formula	case	functional	remark	Rh 3d5/2 core-level binding energy (CLBE, Fermi-level reference, aligned to one measured peak) [eV]	Rh 3d5/2 CLS relative to the substrate component [eV]
adsorbate-free Rh (111) facet	surface Rh atom (bonded to H and 9 Rh, and to 2 B of the adsorbate; 0.1 Å above the adsorbate-free surface's top heavy atom) beside reacted B2H6 (split into B2H5 (on Rh) and H (on Rh)), surface coverage 1.01 nm⁻²	PBEsol ΔSCF on r²SCAN+rVV10 geometries	its lab check passed, but had no case like this; other products may be lower	307.30	0.08